Simulation summary

HSE06 gives O interstitial in amorphous In-Ga-Zn-O (In:Ga:Zn = 2:3:1) (at a site where it rests at charge 0 as a peroxide ion, with O bonded to Ga at 1.89 Å, In at 2.37 Å, and O bonded to Ga at 1.94 Å, In at 2.20 Å) (remark: a learned potential made the glass; not checked against measurements, and a related check on crystals missed; the RPA puts such levels lower in energy; one site in one model) a (0/2−) CTL below the CBM of 0.86 eV.
HSE06 gives amorphous gallium zinc oxide (1:5 Ga:Zn) with one O replaced by N (at an O site originally bonded to Zn at 1.93 Å, Zn at 1.95 Å, Zn at 1.95 Å, Zn at 2.02 Å) (remark: a learned potential made the glass; not checked against measurements, and a related check on crystals missed; the RPA puts such levels lower in energy; one site in one model) a (+/−) CTL below the CBM of 1.33 eV.
r²SCAN predicts that amorphous indium zinc oxide (1:2 In:Zn) with one O replaced by N (at an O site originally bonded to Zn at 1.96 Å, Zn at 2.03 Å, In at 2.06 Å, In at 2.46 Å) (remark: a learned potential made the glass; not checked against measurements, and a related check on crystals missed; a single hole may be bound too weakly; one site in one model) has a (+/0) CTL below the CBM of 0.51 eV, a (0/−) CTL below the CBM of 0.35 eV, a (+/0) CTL above the VBM of 0.31 eV and a (0/−) CTL above the VBM of 0.47 eV.
HSE06 (relaxed in HSE06) predicts that N on O's site in amorphous In-Ga-Zn oxide (In:Ga:Zn = 1:4:1) (at an O site originally bonded to Ga at 1.83 Å, Ga at 1.87 Å, In at 2.25 Å) (remark: a learned potential made the glass; not checked against measurements, and a related check on crystals missed; the RPA puts such levels lower in energy; one site in one model) has a (+/−) CTL below the CBM of 1.26 eV.
HSE06 gives interstitial O in amorphous InGaZnO4 of low density (4.75 g/cm³) (at a site where it rests at charge 0 as a peroxide ion, with O bonded to Ga at 1.86 Å, and O bonded to Zn at 1.97 Å, In at 2.14 Å) (remark: a learned potential made the glass; not checked against measurements, and a related check on crystals missed; the RPA puts such levels lower in energy; one site in one model) a (0/2−) CTL below the CBM of 0.93 eV.
r²SCAN predicts that an O vacancy in amorphous In-Ga oxide (In:Ga = 3:1) (180-atom sample no. 2) (remark: a learned potential made the glass; not checked against measurements; the RPA puts such levels lower in energy) has an E_C − ε(+2/0) with each charge state at its lowest-energy site of -0.66 eV.
r2SCAN+rVV10 + spin-orbit coupling predicts that Y on N's site in free-standing monolayer h-BN (remark: the conduction band edge is a weakly bound state; such values missed their lab check) has a (2+/+) CTL below the CBM of 6.19 eV.
DD-PBE0 gives O interstitial in amorphous In-Ga-Zn-O (In:Ga:Zn = 3:1:1) (at a site where it rests at charge 0 as a peroxide ion, with O bonded to Ga at 1.89 Å, In at 2.23 Å, and O bonded to Zn at 2.03 Å, In at 2.24 Å) (remark: a learned potential made the glass; not checked against measurements, and a related check on crystals missed; one site in one model) a (0/2−) CTL below the CBM of 0.79 eV and a (0/2−) CTL above the VBM of 2.29 eV.
r²SCAN predicts that the fluorine-on-oxygen substitutional defect in amorphous indium-gallium-zinc oxide (In:Ga:Zn molar ratio of 3:2:1) (at an O site originally bonded to Ga at 1.86 Å, Ga at 1.95 Å, In at 2.15 Å) (remark: a learned potential made the glass; not checked against measurements; one site in one model; includes a lasting rearrangement of the glass) has a (+/−) CTL below the CBM of -1.09 eV.
DD-PBE0 predicts that amorphous indium zinc oxide (1:5 In:Zn) with one O replaced by N (at an O site originally bonded to Zn at 1.98 Å, Zn at 2.01 Å, In at 2.16 Å, In at 2.23 Å) (remark: a learned potential made the glass; not checked against measurements, and a related check on crystals missed; a single hole may be bound too weakly; one site in one model) has a (+/0) CTL below the CBM of 0.99 eV, a (0/−) CTL below the CBM of 1.06 eV, a (+/0) CTL above the VBM of 1.71 eV and a (0/−) CTL above the VBM of 1.64 eV.
HISS predicts that an interstitial O2 molecule in amorphous Ga-Zn oxide (Ga:Zn = 5:1) (at a site beside a void where it rests at charge 0 as a triplet O2 molecule, with O bonded to no metal, and O bonded to no metal) (remark: a learned potential made the glass; not checked against measurements, and a related check on crystals missed; one site in one model) has a (0/2−) CTL below the CBM of 1.48 eV, a (0/−) CTL below the CBM of 1.69 eV and a (−/2−) CTL below the CBM of 1.26 eV.
r²SCAN predicts that F on O's site in amorphous In-Ga-Zn oxide (In:Ga:Zn = 1:1:2) (at an O site originally bonded to Zn at 1.97 Å, Zn at 2.07 Å, In at 2.13 Å, In at 2.29 Å) (remark: a learned potential made the glass; not checked against measurements; one site in one model; in a larger cell the conduction band may take its electrons; the ion has left its site, so it's more like an interstitial near a neutral vacancy; includes a lasting rearrangement of the glass) has a (+/−) CTL below the CBM of -1.05 eV.
HISS gives amorphous indium gallium oxide (1:2 In:Ga) with one O replaced by N (at an O site originally bonded to Ga at 1.78 Å, In at 2.05 Å, In at 2.12 Å) (remark: a learned potential made the glass; not checked against measurements, and a related check on crystals missed; one site in one model; includes a lasting rearrangement of the glass) a (+/−) CTL below the CBM of 1.75 eV and a (+/−) CTL above the VBM of 2.04 eV.
HSE06 (relaxed in HSE06) gives self-trapped holes (a peroxide at charge +2) in amorphous In-Ga-Zn oxide (In:Ga:Zn = 5:1:6) (on atoms within a few Å of an O site at the top of the valence band, originally bonded to Zn at 1.96 Å, Zn at 1.98 Å, Zn at 2.00 Å, In at 2.15 Å) (remark: a learned potential made the glass; not checked against measurements, and a related check on crystals missed; one site in one model) a (2+/0) CTL below the CBM of 1.44 eV and a (2+/0) CTL above the VBM of 0.84 eV.
DD-PBE0 gives O_i in a-Ga-Zn-O (Ga:Zn = 2:1) (at a site where it rests at charge 0 as a peroxide ion, with O bonded to Ga at 1.86 Å, Ga at 1.92 Å, and O bonded to Ga at 2.04 Å, Zn at 2.11 Å) (remark: a learned potential made the glass; not checked against measurements, and a related check on crystals missed; one site in one model) a (0/2−) CTL below the CBM of 2.36 eV and a (0/2−) CTL above the VBM of 1.73 eV.
HSE06 gives a substitutional nitrogen impurity (N_O) in amorphous In2O3 (at an O site originally bonded to In at 2.12 Å, In at 2.15 Å, In at 2.17 Å, In at 2.47 Å) (remark: a learned potential made the glass; not checked against measurements, and a related check on crystals missed; a single hole may be bound too weakly; one site in one model; includes a lasting rearrangement of the glass) a (+/0) CTL below the CBM of -0.16 eV and a (+/0) CTL above the VBM of 2.20 eV.
r²SCAN gives H interstitial in amorphous In-Ga-Zn-O (In:Ga:Zn = 2:1:2) (161-atom sample no. 7) (remark: a learned potential made the glass; not checked against measurements; the RPA puts such levels lower in energy; the trap may ionise in a larger cell) an E_C − ε(+1/-1) with each charge state at its lowest-energy site of -0.70 eV.
HISS predicts that O interstitial in amorphous In-Ga-Zn-O (In:Ga:Zn = 1:3:6) (at a site where it rests at charge 0 as a peroxide ion, with O bonded to Zn at 1.96 Å, Zn at 1.98 Å, and O bonded to Zn at 2.01 Å, Zn at 2.07 Å) (remark: a learned potential made the glass; not checked against measurements, and a related check on crystals missed; one site in one model; includes a lasting rearrangement of the glass) has a (0/2−) CTL below the CBM of 1.57 eV and a (0/2−) CTL above the VBM of 2.05 eV.
HISS gives the nitrogen-on-oxygen substitutional defect in amorphous indium-gallium-zinc oxide (In:Ga:Zn molar ratio of 5:1:3) (at an O site originally bonded to Ga at 1.85 Å, Zn at 1.94 Å, Zn at 1.95 Å) (remark: a learned potential made the glass; not checked against measurements, and a related check on crystals missed; a single hole may be bound too weakly; one site in one model) a (+/0) CTL below the CBM of 1.44 eV, a (0/−) CTL below the CBM of 1.00 eV, a (+/0) CTL above the VBM of 1.68 eV and a (0/−) CTL above the VBM of 2.12 eV.
r²SCAN predicts that the nitrogen-on-oxygen substitutional defect in amorphous indium-gallium-zinc oxide (In:Ga:Zn molar ratio of 3:1:2) (at an O site originally bonded to Zn at 1.93 Å, In at 2.17 Å, Zn at 2.22 Å, In at 2.26 Å) (remark: a learned potential made the glass; not checked against measurements, and a related check on crystals missed; the RPA puts such levels lower in energy; one site in one model) has a (+/−) CTL below the CBM of 0.29 eV.
DD-PBE0 predicts that O interstitial in amorphous In-Ga-Zn-O (In:Ga:Zn = 10:1:1) (at a site where it rests at charge 0 as a peroxide ion, with O bonded to In at 2.28 Å, In at 2.28 Å, and O bonded to Ga at 1.92 Å, In at 2.23 Å, In at 2.60 Å) (remark: a learned potential made the glass; not checked against measurements, and a related check on crystals missed; a single hole may be bound too weakly; one site in one model; includes a lasting rearrangement of the glass) has a (0/−) CTL below the CBM of 0.63 eV, a (−/2−) CTL below the CBM of 1.21 eV, a (0/−) CTL above the VBM of 2.09 eV and a (−/2−) CTL above the VBM of 1.51 eV.
r²SCAN predicts that O interstitial in amorphous In-Ga-Zn-O (In:Ga:Zn = 1:2:1) (at a site where it rests at charge 0 as a peroxide ion, with O bonded to Ga at 1.93 Å, Zn at 2.11 Å, and O bonded to Ga at 1.93 Å, In at 2.23 Å) (remark: a learned potential made the glass; not checked against measurements, and a related check on crystals missed; the RPA puts such levels lower in energy; one site in one model) has a (0/2−) CTL below the CBM of 0.93 eV.
DD-PBE0 gives the nitrogen-on-oxygen substitutional defect in amorphous indium-gallium-zinc oxide (In:Ga:Zn molar ratio of 1:3:2) (at an O site originally bonded to Ga at 1.86 Å, Ga at 1.89 Å, In at 2.19 Å) (remark: a learned potential made the glass; not checked against measurements, and a related check on crystals missed; a single hole may be bound too weakly; one site in one model; includes a lasting rearrangement of the glass) a (+/0) CTL below the CBM of 1.29 eV and a (+/0) CTL above the VBM of 2.66 eV.
HISS predicts that amorphous indium gallium oxide (1:1 In:Ga) with one O replaced by N (mean over sites) (remark: a learned potential made the glass; not checked against measurements, and a related check on crystals missed; a single hole may be bound too weakly) has a (+/0) CTL below the CBM of 1.16 eV, a (0/−) CTL below the CBM of 1.08 eV, a (+/0) CTL above the VBM of 2.47 eV and a (0/−) CTL above the VBM of 2.55 eV.